{"compound": "1T-CrTe2", "method": "r2SCAN+rVV10", "exfoliation energy (E_exf) [meV/Å^2]": 27.5, "exfoliation energy without dispersion correction [meV/Å^2]": 11.42}